{"compound": "MgAl2TiO6", "space_group": "R3", "system": "Sc on Mg's site, in the growth that favours it most", "method": "r2SCAN with HSE06 band edges", "remark": "further charges may be stable", "formation energy for EF in the middle of the band gap [eV]": -1.03}
{"compound": "Ca4SrZn", "space_group": "P4/mmm", "method": "r2SCAN meta-GGA", "plasma energy [eV]": 2.70, "RMS Fermi velocity [×10⁵ m/s]": 4.23, "ρ0λ product [×10⁻¹⁶ Ω m²]": 33.0, "ωp,min [eV]": 1.20, "plasma frequency along the direction where it is highest [eV]": 3.19, "resistivity scaling figure of merit ρλ for the best axis [×10⁻¹⁶ Ω m²]": 24.7}
{"compound": "F7GdNa3", "space_group": "P1", "method": "r2SCAN meta-GGA", "electron effective mass m* [m_e]": 4.00}
{"compound": "C26H28O2S4", "space_group": "P-1", "method": "r2SCAN+rVV10 shifted to the HSE06 gap", "direct absorption onset at α = 10 μm⁻¹ [eV]": 1.06}